Calculated properties

We ran r2SCAN+rVV10 on TlCu2SnCl8 (space group P-1, no. 2) and found that its VB1–VB2 splitting in the spin channel of the VBM is 0.26 eV.

We ran r2SCAN+rVV10 on CsScP2Se3S4 (space group C2) and found that its m_n* at 8° to the bc-plane normal is 0.33 mₑ, its electron effective mass along [010] is 0.62 mₑ and its electron effective mass m_e* at 8° from c is 3.8 mₑ.